trigonal TiVAs2 (No. 164) by r²SCAN -> ΔHf -0.85 eV atom⁻¹
orthorhombic MgZrSe3 (No. 74) by r²SCAN+rVV10 -> ΔHf -1.49 eV atom⁻¹
monoclinic Bi14Mo5O36 (No. 5) by r²SCAN+rVV10 -> ΔHf -1.71 eV atom⁻¹
rhombohedral GaGeBi2 (No. 160) by r²SCAN+rVV10 -> ΔHf 0.10 eV atom⁻¹
DyCrO3 (Pnma) by r²SCAN+U -> ΔHf -3.26 eV atom⁻¹
monoclinic La2ScN3 (No. 12) by r²SCAN -> ΔHf -1.67 eV atom⁻¹
monoclinic La2Ni2Te5 (No. 5) by r²SCAN+rVV10 -> ΔHf -1.10 eV atom⁻¹
orthorhombic RhPS (No. 29) by r²SCAN+rVV10 -> ΔHf -0.89 eV atom⁻¹
triclinic Li7P3S11 (No. 2) by r²SCANh -> ΔHf -0.99 eV atom⁻¹
trigonal CuCoCr3Te6 (No. 149) by r²SCAN -> ΔHf -0.26 eV atom⁻¹
orthorhombic Zn3InAlN4 (No. 61) by r²SCAN -> ΔHf -0.36 eV atom⁻¹
cubic Ag3Sn2Ge3P6 (No. 217) by r²SCAN -> ΔHf -0.07 eV atom⁻¹